Computed values

With N12, we obtain for the tetragonal Y$_{2}$RhSi$_{2}$(100) surface [P4/mbm] (6.5 Å thick film) a density of states within about 0.2 eV of the Fermi level of 0.872 states/eV per atom.

With HISS, we obtain for the (001) surface of BaPdSn [P213] (10.6 Å film) a density of states within about 0.2 eV of the Fermi level of 0.405 states/eV per atom.

With DFT (r2SCAN), we obtain for the orthorhombic TaPt(001) surface [Pmma] (19.9 Å thick film) a density of states within about 0.2 eV of the Fermi level of 0.805 states/eV per atom.

With r²SCAN+SOC, we obtain for the orthorhombic Mo$_{2}$C(110) surface (11.1 Å thick film) a density of states within about 0.2 eV of the Fermi level of 0.560 states/eV per atom.

With mBEEF, we obtain for the orthorhombic ZrAu$_{3}$(100) surface [Pmmn] (4.8 Å thick film) (remark: doubtful) a density of states within about 0.2 eV of the Fermi level of 0.604 states/eV per atom.

Calculations on the (100) surface of La2AgGa2 [P4/mbm] (10.6 Å film) with DFT (r2SCAN) yield a density of states within about 0.2 eV of the Fermi level of 0.872 states/eV per atom.

Calculations on the (110) surface of Zr4CN [I41md] (5.4 Å film) with v2-sregTM yield a density of states within about 0.2 eV of the Fermi level of 0.872 states/eV per atom.

With hybrid DFT (HSE06), we obtain for the (10-10) surface of YNi2CuGa4 [R-3m] (3.5 Å film) a density of states within about 0.2 eV of the Fermi level of 0.441 states/eV per atom.

With GAM, we obtain for the tetragonal PtCu$_{3}$(100) surface [I4/mmm] (3.7 Å thick film) (remark: doubtful) a density of states within about 0.2 eV of the Fermi level of 0.402 states/eV per atom.

With DFT (PBEsol), we obtain for the (100) surface of CaZrP [P4/nmm] (10.2 Å film) a density of states within about 0.2 eV of the Fermi level of 0.650 states/eV per atom.

Calculations on the tetragonal ScZrS(100) surface [P4/nmm] (5.4 Å thick film) with AM05 yield a density of states within about 0.2 eV of the Fermi level of 0.875 states/eV per atom.

With DFT (r2SCAN), we obtain for trigonal Ca$_{2}$MgIn$_{6}$ [P$\bar{3}$m1] (remark: doubtful) a density of states within about 0.2 eV of the Fermi level of 0.365 states/eV per atom.

With DFT (PBEsol), we obtain for the tetragonal Hf$_{3}$Al$_{2}$(100) surface [P4$_{2}$/mnm] (15.0 Å thick film) a density of states within about 0.2 eV of the Fermi level of 1.095 states/eV per atom.

Calculations on the (010) surface of IrSn4 [Ccce] (11.5 Å film) with hybrid DFT (HSE06) yield a density of states within about 0.2 eV of the Fermi level of 0.382 states/eV per atom.

With HSE12, we obtain for the monoclinic Au$_{4}$Ag$_{5}$In(100) surface [C2/m] (7.2 Å thick film) (remark: doubtful) a density of states within about 0.2 eV of the Fermi level of 0.176 states/eV per atom.

With hybrid DFT (HSE06), we obtain for the hexagonal RhSn(11$\bar{2}$0) surface [P6$_{3}$/mmc] (7.8 Å thick film) a density of states within about 0.2 eV of the Fermi level of 0.275 states/eV per atom.